Crystal; Symmetry; Functional; Formation energy per atom [eV per atom]
VNi3P3; Pbam; PBEsol; -0.69
YInHfTe5; P21/m; r2SCAN+rVV10; -0.89
Bi; I4/mcm; PBEsol; 0.04
Mn2WO7; Immm; r2SCAN+U+rVV10; -1.77
MgSnP2; Pmc21; r²SCAN; -0.40
Co2Hf2NbN5; P-3m1; r²SCAN; -1.00
ScMoO4; Pbcn; r2SCAN+U; -2.79
Y3FeO6; Cmc21; r2SCAN+U; -3.40
Sn2SiO4; P-1; r2SCAN+rVV10; -2.11
AuSbO4; P21/m; r²SCAN; -0.87
TaCrC; Pmmn; r²SCAN; -0.33
In2NbO5; C2/c; r²SCAN; -2.24